DFT results

tetragonal ZnSm2Y (P4mm) was studied in DFT-PBEsol, where its formation energy per atom equals -0.16 eV/atom.
tetragonal SnZn4Se5 (I-4) was studied in DFT-PBEsol, where its formation energy per atom equals -0.52 eV/atom.
Within hybrid DFT (HSE06), Sr2RuZnO6 (C2/m) is found to have a formation energy per atom of -1.83 eV/atom.
tetragonal MoRuSi (I4mm) was studied in DFT (r2SCAN), where its formation energy per atom equals -0.39 eV/atom.
Within rVV10, trigonal TiW3S5Te3 (P3m1) is found to have a formation energy per atom of -0.61 eV/atom.
Within DFT (r2SCAN), monoclinic ordered CsAlSe1.5S0.5 (Pm) is found to have a formation energy per atom of -1.42 eV/atom.
Within DFT (LDA), tetragonal Ca4BiSeSI (I-4m2) is found to have a formation energy per atom of -1.72 eV/atom.
Within DFT (LDA), Ge3Si3C2 (Pmm2) is found to have a formation energy per atom of 0.41 eV/atom.
trigonal TaTiVN3 (P3) was studied in DFT-PBEsol, where its formation energy per atom equals -1.34 eV/atom.
monoclinic AgAl2O3I (Cm) was studied in hybrid DFT (HSE06) (remark: doubtful: it includes the strain energy of another functional's geometry), where its formation energy per atom equals -1.94 eV/atom.
Within MACE-MPA-0 (machine-learned potential), cubic NaLi3HfS4 (P-43m) is found to have a formation energy per atom of -1.35 eV/atom.
Within revTPSS, cubic RhPtSi (F-43m) is found to have a formation energy per atom of -0.78 eV/atom.
cubic HfOsCoGa (F-43m) was studied in mBEEF, where its formation energy per atom equals -0.49 eV/atom.
Within DFT (LDA), TaCo3S4 (P-43m) (remark: not the ground state; doubtful: it includes the strain energy of another functional's geometry) is found to have a formation energy per atom of -0.47 eV/atom.
Within OFR2, orthorhombic SrMgPt2Ga4 (Amm2) (remark: doubtful: it includes the strain energy of another functional's geometry) is found to have a formation energy per atom of -0.63 eV/atom.
Within RPA@r2SCAN, tetragonal RhPt (P4/mmm) is found to have a formation energy per atom of -0.02 eV/atom.
Within SevenNet-0 (machine-learned potential), monoclinic Ta6ZnGa2Al3 (C2) is found to have a formation energy per atom of -0.21 eV/atom.
orthorhombic MgZr3Ir2NiAl2 (Amm2) was studied in hybrid DFT (HSE06) (remark: doubtful: it relaxed to a cell whose proportions differ from the given one's by over 8%), where its formation energy per atom equals -0.82 eV/atom.
Within r2SCAN+D4, tetragonal Cs2InCl5 (I4mm) is found to have a formation energy per atom of -1.93 eV/atom.
Within PBEsol+D3, tetragonal Cu2HgSiS4 (I-42m) is found to have a formation energy per atom of -0.50 eV/atom.
orthorhombic ordered Ba2Sb0.25As0.75 (Amm2) was studied in rVV10 (remark: doubtful: it includes the strain energy of another functional's geometry), where its formation energy per atom equals -0.88 eV/atom.
hexagonal TiHf2B6 (P6/mmm) was studied in PET-OMat-S (machine-learned potential), where its formation energy per atom equals -0.99 eV/atom.
Within hybrid DFT (HSE06), trigonal BaMgAu2Ga2 (P-3m1) (remark: doubtful: it includes the strain energy of another functional's geometry) is found to have a formation energy per atom of -0.60 eV/atom.
MgPt2Ga (P4/mmm) was studied in RPA@r2SCAN (remark: doubtful: it includes the strain energy of another functional's geometry), where its formation energy per atom equals -0.81 eV/atom.